At the r2SCAN+rVV10 level, the (120) surface of γ-S in P2/c shows a surface energy of 0.14 J/m2.